Calculated properties

formula; method; remark; adsorption energy (negative if bound) [eV]; formation energy (against Mo(s), CH4(g), H2O(g) and H2(g)) [eV]
Mo(CO)₆ adsorbate on Mo(321); r2SCAN+rVV10//rev-vdW-DF2; "the same calculation in rev-vdW-DF2 missed its lab check; some starts fell apart, so it may be short-lived"; -5.97; 7.20